Computed values

PBEsol (partly with r²SCAN force constants) + T-matrix and Boltzmann transport predicts that the Bi_Si defect in beta-N4Si3 (space group P6_3/m) (charge -1, Bi relaxed off the site, like an interstitial beside a vacancy, no free-carrier scattering, 1e20 defects/cm³) (remark: the same calculation in r2SCAN missed its lab check on dopants that give free carriers; the defect's scattering is probably a little low; this method makes the pure crystal's conductivity far too high) has a phonon thermal conductivity normal to the c-axis at 300 K of 33.7 W/m·K and a κ_ph(300 K) along c of 63.3 W/m·K.
HSE06 (partly with r²SCAN force constants) + T-matrix and Boltzmann transport predicts that the Fe_i defect in wurtzite OZn (space group P6_3mc) (charge +3, 5 unpaired electrons, no free-carrier scattering, averaged over directions) (remark: the same calculation in r2SCAN missed its lab check on dopants that give free carriers; the defect's scattering is probably a little low; leaves out scattering by the defect's spin or reorientation) has a lattice contribution to the thermal conductivity at 300 K with 1 × 10¹⁷ defects per cm³ of 53.9 W/m·K, a lattice thermal conductivity at 300 K for a defect concentration of 1 × 10¹⁸ cm⁻³ of 52.1 W/m·K, a phonon thermal conductivity at 300 K and a defect density of 1 × 10¹⁹ cm⁻³ of 42.7 W/m·K, a κ_L at 300 K with 1 × 10²⁰ defects/cm³ of 22.2 W/m·K and a lattice thermal conductivity κ_L (300 K, 1e21 defects/cm³) of 7.44 W/m·K.
r²SCAN + T-matrix and Boltzmann transport gives the Ga_C defect in β-CSi (charge +1, 2 unpaired electrons, no free-carrier scattering, 1e20 defects/cm³) (remark: this method missed its lab check on dopants that give free carriers; the defect's scattering is probably a little low; leaves out scattering by the defect's spin or reorientation; may not be converged in the phonon mesh; rough, as its electronic state depends on the k-points) a lattice thermal conductivity at 300 K with defect scattering from force-constant changes only of 185 W/m·K.
PBEsol (partly with r²SCAN force constants) + T-matrix and Boltzmann transport gives the Mo_i defect in zinc-blende AsB (neutral, 1e20 defects/cm³) (remark: the same calculation in r2SCAN missed its lab check; from a small supercell, whose images affect the defect strongly; the force constants are rough) a lattice thermal conductivity at 300 K with defect scattering from force-constant changes only (defect mass neglected) of 95.2 W/m·K.
PBEsol (partly with r²SCAN force constants) + T-matrix and Boltzmann transport gives the Ni_i defect in alpha-Al2O3 (neutral, 1e20 defects/cm³) (remark: the same calculation in r2SCAN missed its lab check) a phonon thermal conductivity normal to the c-axis at 300 K of 23.6 W/m·K and a κ_ph(300 K) along c of 24.9 W/m·K.
HSE06 (partly with r²SCAN force constants) + T-matrix and Boltzmann transport predicts that the Ti_Al defect in wurtzite AlN (space group P6_3mc) (neutral, 1 unpaired electron, 1e20 defects/cm³, averaged over directions) (remark: the same calculation in r2SCAN missed its lab check; leaves out scattering by the defect's spin or reorientation) has a lattice thermal conductivity at 300 K with defect scattering from force-constant changes only of 188 W/m·K.
r²SCAN + T-matrix and Boltzmann transport predicts that the Au_i defect in zinc-blende Ge0.5Si0.5 (ordered model, charge +1, no free-carrier scattering, 1e20 defects/cm³) (remark: this method missed its lab check on dopants that give free carriers; may not be converged in the phonon mesh; the real, disordered material conducts heat much less well; rough, as an atom is too loosely held to be harmonic) has a phonon thermal conductivity at 300 K with mean free paths limited to 20 nm by boundary scattering of 6.82 W/m·K, a phonon thermal conductivity at 300 K with mean free paths limited to 100 nm by boundary scattering of 11.9 W/m·K and a phonon thermal conductivity at 300 K with mean free paths limited to 1000 nm by boundary scattering of 16.8 W/m·K.
HSE06 (partly with r²SCAN force constants) + T-matrix and Boltzmann transport gives La on B's site in zinc-blende BP (space group F-43m) (charge +1, 1 unpaired electron, La relaxed off the site, no free-carrier scattering) (remark: the same calculation in r2SCAN missed its lab check on dopants that give free carriers; leaves out scattering by the defect's spin or reorientation; rough, as it's largely extrapolated to long waves; rough, as its electronic state depends on the k-points) a lattice thermal conductivity κ_L (300 K, 1e21 defects/cm³) of 21.4 W/m·K.
r²SCAN + T-matrix and Boltzmann transport predicts that the As_O defect in α-BeO (neutral, 1 unpaired electron, 1e20 defects/cm³, averaged over directions) (remark: this method missed its lab check; leaves out scattering by the defect's spin or reorientation) has a phonon thermal conductivity at 300 K with mean free paths limited to 20 nm by boundary scattering of 37.1 W/m·K, a phonon thermal conductivity at 300 K with mean free paths limited to 100 nm by boundary scattering of 67.7 W/m·K and a phonon thermal conductivity at 300 K with mean free paths limited to 1000 nm by boundary scattering of 93.4 W/m·K.
HSE06 (partly with r²SCAN force constants) + T-matrix and Boltzmann transport gives the Na_Ga defect in rhombohedral GaInO4Zn (space group R3m) (ordered model, charge -2, no free-carrier scattering, 1e20 defects/cm³) (remark: the same calculation in r2SCAN missed its lab check on dopants that give free carriers; the defect's scattering is probably a little low; the real, disordered material conducts heat much less well) a κ_ph(300 K) along c of 15.7 W/m·K.
HSE06 (partly with r²SCAN force constants) + T-matrix and Boltzmann transport gives the Li_i defect in tetragonal rutile O2Sn (charge +1, no free-carrier scattering, 1e20 defects/cm³, averaged over directions) (remark: the same calculation in r2SCAN missed its lab check on dopants that give free carriers; the defect's scattering is probably a little low) a phonon thermal conductivity at 300 K with mean free paths limited to 20 nm by boundary scattering of 11.1 W/m·K, a phonon thermal conductivity at 300 K with mean free paths limited to 100 nm by boundary scattering of 20.4 W/m·K and a phonon thermal conductivity at 300 K with mean free paths limited to 1000 nm by boundary scattering of 31.9 W/m·K.
r²SCAN + T-matrix and Boltzmann transport gives the As_O defect in alpha-Ga2O3 (space group R-3c) (charge +5, As relaxed off the site, like an interstitial beside a vacancy, no free-carrier scattering, 1e20 defects/cm³, averaged over directions) (remark: this method missed its lab check on dopants that give free carriers; the defect's scattering is probably a little low; rough, as a distortion around the defect is nearly unstable) a lattice thermal conductivity at 300 K with defect scattering from force-constant changes only of 9.15 W/m·K.
r²SCAN + T-matrix and Boltzmann transport predicts that the W_Ga defect in GaSb-I (charge +1, 2 unpaired electrons, no free-carrier scattering) (remark: this method missed its lab check on dopants that give free carriers; the defect's scattering is probably a little low; leaves out scattering by the defect's spin or reorientation) has a lattice contribution to the thermal conductivity at 300 K with 1 × 10¹⁷ defects per cm³ of 36.2 W/m·K, a lattice thermal conductivity at 300 K for a defect concentration of 1 × 10¹⁸ cm⁻³ of 35.7 W/m·K, a phonon thermal conductivity at 300 K and a defect density of 1 × 10¹⁹ cm⁻³ of 32.0 W/m·K, a κ_L at 300 K with 1 × 10²⁰ defects/cm³ of 19.2 W/m·K and a lattice thermal conductivity κ_L (300 K, 1e21 defects/cm³) of 7.21 W/m·K.
r²SCAN + T-matrix and Boltzmann transport predicts that the B_In defect in wurtzite InN (space group P6_3mc) (charge +1, 1 unpaired electron, B relaxed off the site, no free-carrier scattering, 1e20 defects/cm³) (remark: this method missed its lab check on dopants that give free carriers; the defect's scattering is probably a little low; leaves out scattering by the defect's spin or reorientation) has a phonon thermal conductivity normal to the c-axis at 300 K of 42.8 W/m·K and a κ_ph(300 K) along c of 49.5 W/m·K.
r²SCAN + T-matrix and Boltzmann transport gives the Zn_i defect in wurtzite GaN (neutral, 1e20 defects/cm³, averaged over directions) (remark: this method missed its lab check) a lattice thermal conductivity at 300 K with defect scattering from force-constant changes only (defect mass neglected) of 115 W/m·K.
HSE06 (partly with r²SCAN force constants) + T-matrix and Boltzmann transport gives the B_Se defect in zinc-blende SeZn (space group F-43m) (charge -1, 2 unpaired electrons, no free-carrier scattering) (remark: the same calculation in r2SCAN missed its lab check on dopants that give free carriers; the defect's scattering is probably a little low; leaves out scattering by the defect's spin or reorientation; from a small supercell, whose images affect the defect strongly) a lattice contribution to the thermal conductivity at 300 K with 1 × 10¹⁷ defects per cm³ of 17.5 W/m·K, a lattice thermal conductivity at 300 K for a defect concentration of 1 × 10¹⁸ cm⁻³ of 17.5 W/m·K, a phonon thermal conductivity at 300 K and a defect density of 1 × 10¹⁹ cm⁻³ of 16.9 W/m·K, a κ_L at 300 K with 1 × 10²⁰ defects/cm³ of 13.4 W/m·K and a lattice thermal conductivity κ_L (300 K, 1e21 defects/cm³) of 6.87 W/m·K.
HSE06 (partly with r²SCAN force constants) + T-matrix and Boltzmann transport gives Co on In's site in zinc-blende InAs (space group F-43m) (charge -1, 3 unpaired electrons, no free-carrier scattering, 1e20 defects/cm³) (remark: the same calculation in r2SCAN missed its lab check on dopants that give free carriers; the defect's scattering is probably a little low; leaves out scattering by the defect's spin or reorientation) a phonon thermal conductivity at 300 K with mean free paths limited to 20 nm by boundary scattering of 3.07 W/m·K, a phonon thermal conductivity at 300 K with mean free paths limited to 100 nm by boundary scattering of 6.70 W/m·K and a phonon thermal conductivity at 300 K with mean free paths limited to 1000 nm by boundary scattering of 14.0 W/m·K.
r²SCAN + T-matrix and Boltzmann transport gives the N_O defect in baddeleyite-type HfO2 (threefold O site, charge +4, 1 unpaired electron, N relaxed off the site, like an interstitial beside a vacancy, no free-carrier scattering, averaged over directions) (remark: this method missed its lab check on dopants that give free carriers; the defect's scattering is probably a little low; leaves out scattering by the defect's spin or reorientation; the host's anharmonic force constants fit less well than usual) a lattice contribution to the thermal conductivity at 300 K with 1 × 10¹⁷ defects per cm³ of 13.0 W/m·K, a lattice thermal conductivity at 300 K for a defect concentration of 1 × 10¹⁸ cm⁻³ of 13.0 W/m·K, a phonon thermal conductivity at 300 K and a defect density of 1 × 10¹⁹ cm⁻³ of 12.5 W/m·K, a κ_L at 300 K with 1 × 10²⁰ defects/cm³ of 9.54 W/m·K and a lattice thermal conductivity κ_L (300 K, 1e21 defects/cm³) of 4.58 W/m·K.
PBEsol (partly with r²SCAN force constants) + T-matrix and Boltzmann transport predicts that the Br_Si defect in c-Si (charge +2, 1 unpaired electron, no free-carrier scattering, 1e20 defects/cm³) (remark: the same calculation in r2SCAN missed its lab check on dopants that give free carriers; leaves out scattering by the defect's spin or reorientation; from a small supercell, whose images affect the defect strongly) has a phonon thermal conductivity at 300 K with the defect's mass mismatch but unchanged force constants of 82.3 W/m·K and a lattice thermal conductivity at 300 K with defect scattering from force-constant changes only of 61.9 W/m·K.
r²SCAN + T-matrix and Boltzmann transport gives Fe on Al's site in AlSb (space group F-43m) (charge -1, 4 unpaired electrons, no free-carrier scattering) (remark: this method missed its lab check on dopants that give free carriers; the defect's scattering is probably a little low; leaves out scattering by the defect's spin or reorientation) a lattice contribution to the thermal conductivity at 300 K with 1 × 10¹⁷ defects per cm³ of 62.7 W/m·K, a lattice thermal conductivity at 300 K for a defect concentration of 1 × 10¹⁸ cm⁻³ of 61.9 W/m·K, a phonon thermal conductivity at 300 K and a defect density of 1 × 10¹⁹ cm⁻³ of 55.2 W/m·K, a κ_L at 300 K with 1 × 10²⁰ defects/cm³ of 33.1 W/m·K and a lattice thermal conductivity κ_L (300 K, 1e21 defects/cm³) of 12.7 W/m·K.
HSE06 (partly with r²SCAN force constants) + T-matrix and Boltzmann transport gives the La_B defect in cubic BN (space group F-43m) (charge +2, no free-carrier scattering, 1e20 defects/cm³) (remark: the same calculation in r2SCAN missed its lab check on dopants that give free carriers; the defect's scattering is probably a little low; from a small supercell, whose images affect the defect strongly) a phonon thermal conductivity at 300 K with mean free paths limited to 20 nm by boundary scattering of 52.7 W/m·K, a phonon thermal conductivity at 300 K with mean free paths limited to 100 nm by boundary scattering of 118 W/m·K and a phonon thermal conductivity at 300 K with mean free paths limited to 1000 nm by boundary scattering of 185 W/m·K.
r²SCAN + T-matrix and Boltzmann transport predicts that interstitial Pt in diamond-cubic Ge (space group Fd-3m) (neutral) (remark: this method missed its lab check) has a lattice contribution to the thermal conductivity at 300 K with 1 × 10¹⁷ defects per cm³ of 60.1 W/m·K, a lattice thermal conductivity at 300 K for a defect concentration of 1 × 10¹⁸ cm⁻³ of 58.2 W/m·K, a phonon thermal conductivity at 300 K and a defect density of 1 × 10¹⁹ cm⁻³ of 49.5 W/m·K, a κ_L at 300 K with 1 × 10²⁰ defects/cm³ of 27.8 W/m·K and a lattice thermal conductivity κ_L (300 K, 1e21 defects/cm³) of 9.49 W/m·K.
r²SCAN + T-matrix and Boltzmann transport predicts that P on O's site in bixbyite In2O3 (space group Ia-3) (charge +3, P relaxed off the site, like an interstitial beside a vacancy, no free-carrier scattering, 1e20 defects/cm³) (remark: this method missed its lab check on dopants that give free carriers) has a phonon thermal conductivity at 300 K with the defect's mass mismatch but unchanged force constants of 13.4 W/m·K.
PBEsol (partly with r²SCAN force constants) + T-matrix and Boltzmann transport predicts that interstitial Cu in C (space group Fd-3m) (neutral, 1 unpaired electron, 1e20 defects/cm³) (remark: the same calculation in r2SCAN missed its lab check; leaves out scattering by the defect's spin or reorientation; rough, as its electronic state depends on the k-points; the force constants are rough) has a lattice thermal conductivity at 300 K with defect scattering from force-constant changes only (defect mass neglected) of 560 W/m·K.